{"compound": "Ir2PtNiAl2", "space_group": "P4mm", "system": "on the lattice of Co2PtNiAl2", "method": "LAK", "DOS within ~0.2 eV of EF [states/eV per atom]": 0.594}
{"compound": "C15 ZrCr₂", "space_group": "Fd3̄m", "method": "DFT-HSE06", "DOS within ~0.2 eV of EF [states/eV per atom]": 0.450}
{"compound": "tetragonal La₂Y₂Pt₂O", "space_group": "I4/mmm", "method": "DFT-HSE06", "remark": "doubtful: the average over energy may be far from the value at the Fermi level itself, and can even change the other way", "DOS within ~0.2 eV of EF [states/eV per atom]": 0.553}
{"compound": "tetragonal Ni₂CuPb", "space_group": "I4/mmm", "method": "DFT (LDA)", "DOS within ~0.2 eV of EF [states/eV per atom]": 0.614, "average electron speed at the Fermi level [10⁵ m/s]": 4.854, "G_VRH [GPa]": 42.68, "VRH Young's modulus [GPa]": 118.4, "elastic stiffness c11 [GPa]": 223.5, "elastic stiffness c12 [GPa]": 134.3}
{"compound": "tetragonal Zr₂Al", "space_group": "I4/mcm", "system": "on the lattice of Zr2Si", "method": "DFT-HSE06", "DOS within ~0.2 eV of EF [states/eV per atom]": 0.741}
{"compound": "tetragonal Zn₄SeTe₃", "space_group": "P4/mmm", "method": "DFT (LDA)", "DOS within ~0.2 eV of EF [states/eV per atom]": 0.422, "G_VRH [GPa]": 33.52, "VRH Young's modulus [GPa]": 86.89, "elastic stiffness c11 [GPa]": 119.0, "elastic stiffness c12 [GPa]": 59.03, "elastic stiffness c13 [GPa]": 43.61}
{"compound": "Ru2Ir2Co", "space_group": "Immm", "method": "DFT-PBEsol", "DOS within ~0.2 eV of EF [states/eV per atom]": 1.049, "degree of spin polarisation around EF [%]": 0.90, "G_VRH [GPa]": 209.5, "VRH Young's modulus [GPa]": 521.1, "largest on-site spin moment [μ_B]": 0.648, "ν (Hill average)": 0.244}
{"compound": "rhombohedral BaSrAuGe", "space_group": "R3m", "system": "on the lattice of BaSrCuGe", "method": "optB88-vdW", "DOS within ~0.2 eV of EF [states/eV per atom]": 0.735, "average electron speed at the Fermi level [10⁵ m/s]": 3.251}
{"compound": "cubic V₆PtCd", "space_group": "Pm3̄", "system": "on the lattice of V6PtIn", "method": "r²SCAN+D3(BJ)", "remark": "doubtful: the average over energy may be far from the value at the Fermi level itself, and can even change the other way", "DOS within ~0.2 eV of EF [states/eV per atom]": 1.251}
{"compound": "rhombohedral Au₃AgZn₄", "space_group": "R3̄m", "system": "at 20 GPa", "method": "DFT-r2SCAN", "DOS within ~0.2 eV of EF [states/eV per atom]": 0.213}
{"compound": "trigonal Zr₄CSb₂P", "space_group": "P3̄m1", "method": "DFT (LDA)", "DOS within ~0.2 eV of EF [states/eV per atom]": 0.537}
{"compound": "cubic La₃GaC", "space_group": "Pm3̄m", "system": "on the lattice of Gd3GaC", "method": "HSE03", "DOS within ~0.2 eV of EF [states/eV per atom]": 0.575}
{"compound": "tetragonal Pt₂Cu₅Ni", "space_group": "I4/mmm", "method": "AM05", "remark": "doubtful: the average over energy may be far from the value at the Fermi level itself, and can even change the other way", "DOS within ~0.2 eV of EF [states/eV per atom]": 0.772}
{"compound": "cubic BaCa₂Mg", "space_group": "Fm3̄m", "method": "LDA+SOC", "DOS within ~0.2 eV of EF [states/eV per atom]": 0.775}
{"compound": "orthorhombic TaGe", "space_group": "Pnma", "method": "r²SCAN+SOC", "DOS within ~0.2 eV of EF [states/eV per atom]": 0.653}
{"compound": "trigonal Ir₂CuAl₆", "space_group": "P3̄m1", "method": "rVV10", "DOS within ~0.2 eV of EF [states/eV per atom]": 0.444}